Calculated properties

| Crystal | Space group | Case | Theory | Remark | Result |
|---|---|---|---|---|---|
| BIn3N4 | Cm, no. 8 | - | PET-MAD-S 1.6 (machine-learned potential) | - | formation enthalpy -0.01 eV/atom |
| hafnium tin selenide (HfSnSe4) | P2/m, no. 10 | external pressure of 4 GPa | PBE+D3(BJ) | - | unit cell dimension a 5.720 angstrom; b-axis lattice constant 3.694 angstrom; c-axis lattice parameter 6.543 angstrom; volumetric mass density 7.365 g cm⁻³; average nearest-neighbor distance ⟨dNN⟩ 2.658 angstrom |
| tin cadmium oxide (SnCdO2) | P4mm, no. 99 | - | r2SCAN+rVV10 | - | calculated bandgap energy 0.93 eV |
| ordered Sr0.5Ca0.5HfO3 | P4/mmm, no. 123 | - | SevenNet-l3i5+D3(BJ) (machine-learned potential) | - | atomic volume 13.8 Å³/atom |
| MgZn6O7 | C2/m | +2.4% uniaxial strain along [010] | rigid-ion Morse (force field) | - | atomic volume 9.2 Å³/atom |
| ruthenium cobalt iridium silicide (RuCoIrSi6) | Imm2, no. 44 | - | PBE | - | volumetric mass density 6.723 g cm⁻³; average nearest-neighbor distance ⟨dNN⟩ 2.328 angstrom; unit cell dimension a 3.810 angstrom; b-axis lattice constant 6.113 angstrom; c-axis lattice parameter 11.04 angstrom; mean distance d_avg of the 8 nearest atoms from the Ir site 2.507 angstrom |
| Mg3Na2P2S | P4/mmm, no. 123 | biaxial ε∥ = -2.4%, (001) plane | SevenNet-0 (machine-learned potential) | - | E(ε) − E(0) 8.440 meV per atom; avg. in-plane stress (+ = tension) -3.082 GPa |
| ordered GeHf0.5Ti0.5O3 | I4mm, no. 107 | - | RPBE | doubtful: it includes the strain energy of another functional's geometry | formation enthalpy -2.13 eV/atom |
| Ag4CrFe3O8 | C2/m | - | PBE+U | - | atomic volume 12.0 Å³/atom |
| cadmium zinc nitride (Cd2ZnN2) | I4/mmm, no. 139 | - | PBE | doubtful: it includes the strain energy of another functional's geometry | formation enthalpy 0.34 eV/atom |
| Ni | Fm-3m, no. 225 | (001)-layered antiferromagnetic order | LDA | doubtful | average DOS within approximately ±0.4 eV of the Fermi level 2.182 states/eV per atom |
| Co10NiCu intermetallic | P3m1, no. 156 | - | EAM (force field) | without LO-TO splitting | highest optical phonon frequency at Γ 318 cm⁻¹ |